Simulation summary

According to PBEsol + Boltzmann transport, Al-terminated C15 Al2La(100) with a flat, clean surface (primitive surface unit cell) (remark: the same calculation in r2SCAN missed its lab check on pure metals) has a 1 - p (0 for a specular surface) of 0.432, a one surface's contribution to (ρ − ρ$_0$)d in a thick film, averaged over all current directions of 13.11 μΩ cm nm, a thickness times the resistivity added by one surface of a thick film, for current along whichever of two perpendicular surface axes is less resistive of 12.31 μΩ cm nm, a Δρ·d per surface (thick-film limit, current along the higher-resistivity of two orthogonal in-plane axes) of 13.90 μΩ cm nm, a diffuse fraction (1 − p) for the unrelaxed atomic positions, 0 for mirror-like reflection of 0.330 and a fully diffuse value of one surface's contribution to (ρ − ρ$_0$)d in a thick film of 30.33 μΩ cm nm.